DFT results

* Pt4Pd (space group R-3m), biaxially strained by +0.8% in the (0001) plane: PBE a 2.819 angstrom, cell parameter along the c axis 34.07 angstrom, D_calc 18.84 g/cm3, ⟨d_NN⟩ 2.788 angstrom, minimum first-shell distance around Pd 2.782 angstrom, distance from Pd to its farthest first-shell neighbor 2.819 angstrom
* γ-TiH (space group P42/mmc): MS2 electronic DOS in a window of about ±0.2 eV centered on the Fermi energy 0.481 states/eV per atom, mean Fermi velocity ⟨v_F⟩ 2.818 10⁵ m/s